We ran PBEsol+DMFT on a neutral Cu vacancy defect (VCu) in Co$_4$Cu in I4/mmm (25-atom host supercell) and found that its largest lasting magnetic moment of any d shell in the paramagnetic regime is 1.092 μ_B and its largest instantaneous d-electron local moment is 1.702 μ_B.
When a (110) film of Sc4RhGa3 (about 9 Å thick) is calculated with PBEsol, the work function φ is 3.9 eV.
We ran r2SCAN+D3(BJ) on a Nb-for-Hf substitution (NbHf) in Hf$_3$TiS$_8$ in R-3m (substituted fraction x = 1/12) and found that its lattice parameter a is 7.130 Å, its lattice parameter c is 17.83 Å, its average distance from the dopant site to its 6 nearest neighbors is 2.474 Å and its atomic volume change ΔΩ/Ω$_0$ is -1.424 %.
We ran r2SCAN on the (100) surface plane of Ta$_2$MoSi$_2$ in P4/mbm (d$_{slab}$ = 9.8 Å) and found that its electronic density of states near the Fermi level (within about 0.2 eV) is 0.431 states/eV per atom.